DFT results

Ag4CuLi in Amm2
functional: HISS
remark: doubtful: the cell and its end members may not have kept one structure
formation energy referenced to the Amm2 phases of Ag5Cu and Li5Cu: -61.25 meV per atom

NiAuSn6 in R-3, (11-20) surface, 12.7 Å film
functional: DFT-PBEsol
surface energy σ: 0.62 J/m^2

MgSe in P42/mnm, P at the Se position, substitution level 1/16
functional: optB88-vdW
remark: doubtful: it includes the strain energy of another functional's geometry
energy of substitution: 2.78 eV

Sn4SbAs2 in I-42m, (101) surface, 5.2 Å film
functional: r2SCAN+D3(BJ)
surface energy σ: 0.59 J/m^2